Simulation summary

r2SCAN meta-GGA run on TaNbCo3Al3 (space group P4mm) finished: lattice parameter a = 3.854 angstrom, c-axis length = 7.579 angstrom
r2SCAN meta-GGA run on La2BaSe3 (space group P-3m1), S_Se defect (next to 3 Ba and 3 La), 1-in-12 replacement finished: lattice parameter a = 4.394 angstrom, c-axis length = 10.94 angstrom, average nearest-neighbor distance at the 6-coordinate dopant site = 3.112 angstrom, relative change in mean atomic volume = -0.857 %
DFT (PBEsol) run on germanium ditelluride (space group I-42d), In_Ge defect, In doping level: 6.25% finished: lattice parameter a = 5.775 angstrom, c-axis length = 11.34 angstrom, average nearest-neighbor distance at the 4-coordinate dopant site = 2.791 angstrom, relative change in mean atomic volume = -1.044 %
r2SCAN meta-GGA run on chalcopyrite zinc silicon arsenide (space group I-42d), B incorporated on the Zn sublattice, 1 out of 8 finished: lattice parameter a = 5.583 angstrom, c-axis length = 10.76 angstrom, average nearest-neighbor distance at the 4-coordinate dopant site = 2.160 angstrom, relative change in mean atomic volume = -2.458 %
r2SCAN meta-GGA run on Hf5Si3 (space group P-31m), Na_Hf defect (8-fold site), 1-in-30 replacement finished: lattice parameter a = 7.859 angstrom, c-axis length = 5.491 angstrom, average nearest-neighbor distance at the 8-coordinate dopant site = 2.790 angstrom, relative change in mean atomic volume = 0.140 %
r2SCAN meta-GGA run on NbHf3Sc2N6 (space group C2/m) finished: lattice parameter a = 5.511 angstrom, lattice parameter b = 9.556 angstrom, c-axis length = 5.489 angstrom
r2SCAN meta-GGA run on Ag2V3 (space group Fmmm) finished: lattice parameter a = 4.288 angstrom, lattice parameter b = 4.282 angstrom, c-axis length = 16.24 angstrom, mass per unit volume = 8.209 g/cm^3, mean distance to the closest neighbouring atom = 2.627 angstrom, mean bond length at the Ag site for 14-fold coordination = 2.963 angstrom
DFT (PBEsol) run on Ag3PSe4 (space group Pmn2_1), Nb_Ag defect (site 2 of 2), 1-in-12 replacement finished: lattice parameter a = 7.863 angstrom, lattice parameter b = 7.217 angstrom, c-axis length = 6.798 angstrom, average nearest-neighbor distance at the 6-coordinate dopant site = 2.757 angstrom, relative change in mean atomic volume = 3.535 %
r2SCAN meta-GGA run on AlGa2InSb4 (space group P-42m), Sn_Ga defect, 1-in-8 replacement finished: lattice parameter a = 6.298 angstrom, c-axis length = 6.292 angstrom, average nearest-neighbor distance at the 4-coordinate dopant site = 2.871 angstrom, relative change in mean atomic volume = 2.234 %
r2SCAN meta-GGA run on Ga3Rh2Sr2 (space group C2/m), Ir_Rh defect, 1-in-8 replacement (remark: doubtful: the cells may differ in a second way, such as a distortion that only some of them made, so their differences needn't come from the stated change) finished: lattice parameter a = 11.13 angstrom, lattice parameter b = 3.975 angstrom, c-axis length = 7.674 angstrom
DFT (PBEsol) run on Cs3K2AuAs2, (11-20) film, about 9 Å thick (on the ordered crystal's own axes) finished: lattice parameter a = 9.774 angstrom, lattice parameter b = 10.31 angstrom, mean distance to the closest neighbouring atom = 3.025 angstrom, thickness excluding van der Waals radii = 6.591 angstrom
r2SCAN meta-GGA run on TiNi3Y2Ge4 (space group C222), Ga_Ge defect (site 1 of 3), 1-in-12 replacement finished: lattice parameter a = 5.660 angstrom, lattice parameter b = 5.662 angstrom, c-axis length = 10.37 angstrom, average nearest-neighbor distance at the 4-coordinate dopant site = 2.400 angstrom, relative change in mean atomic volume = -0.032 %